Calculations on Pb₂OSe (P4/nmm, tetragonal) with DFT-r2SCAN yield a cell volume per atom of 27 Å3/atom.
With r²SCAN+rVV10, we obtain for Ta₄CoAs (P4/mcc, tetragonal) a theoretical density of 14.85 g cm⁻³, an energy relative to competing phases of 76 meV per atom, an energy of cohesion of 7.23 eV atom⁻¹ and a total DOS at the Fermi energy of 0.38 per eV per atom.
Calculations on Ba2Ge3O8 (C2/m) with r²SCANh yield a calculated band gap of 4.1 eV.
Calculations on BaWO4 (P21/c) with r²SCANh, of the electrons alone, at long wavelengths yield an optical anisotropy Δn of 0.083 and a refractive index (RI) of 1.957. As measured, BaWO4 (tetragonal, I41/a) has a refractive index of 1.84 (at 1064 nm).
With DFT-r2SCAN, we obtain for the (310) surface of Ta3C2O (C2/m) a WF of 3.2 eV.
With DFT-r2SCAN, we obtain for calcium-ferrite-type CaGa2O4 (Pnma) a lattice contribution to the thermal conductivity at 300 K, maximized over direction (Boltzmann equation, r2SCAN functional) of 10.68 W/(m K).
With DFT-HSE06, we obtain for Tl₂HgSe₂ (Pbam, orthorhombic) a calculated band gap of 0.9 eV.
With PBEsol, with HSE06's band energies, we obtain for Cs₂HgGeTe₄ (I4̄2m, tetragonal) an acoustic phonon contribution to electron resistivity (to the nearest 5%) of 20 %, an electron momentum relaxation time of 18 fs, an electron mobility μe along the most favorable axis, from full electron–phonon matrix elements of 92 cm²/Vs, a magnitude of the thermoelectric power α for electron doping of 10¹⁸ cm⁻³ within that model of 370 μV/K, a DOS effective mass m*d of electrons with HSE06 band energies of 0.37 mₑ and a μn in the basal plane of a hexagonal, trigonal or tetragonal structure of 80 cm²/Vs.
Calculations on SmSbO4 (P-1) with r²SCANh (remark: 4f levels left out) yield a calculated band gap of 4.2 eV.
With r²SCANh, we obtain for TbAgTe₂ (P4̄2₁m, tetragonal) a heat of formation of -1.2 eV atom⁻¹.
With DFT-HSE06, we obtain for AlGeP (P3m1) a heat of formation of -0.4 eV atom⁻¹.
Calculations on Mg3Hg2Se5 (C2) with DFT-r2SCAN yield a hydrostatic piezoelectric strain constant of 0.0 pC/N, an algebraically smallest principal piezoelectric strain constant under a polar-axis field of -4.4 pC/N, a largest shear piezoelectric strain constant of 10.7 pC/N, a maximum thickness-shear electromechanical coupling coefficient k² of 2.7 % and a figure of merit for sensing in a substrate-clamped film of 2.7 GV/m.
With DFT-r2SCAN, we obtain for Ti4SiN3 (P63/mmc) an intrinsic resistivity at 300 K of 37 μΩ cm.
With DFT-r2SCAN, we obtain for CaNi₂Al (Fm3̄m, cubic) a net spin moment of 0.0 μ_B/atom.
Calculations on Ti₂Cr₃Si (P6₃/mmc, hexagonal) with DFT-r2SCAN yield a net spin moment of 0.0 μ_B/atom.
Calculations on Zn₂Al₃CrO₈ (R3̄m, rhombohedral) with r²SCAN+U yield an elastic shear modulus of 104 GPa and an E-modulus of 268 GPa.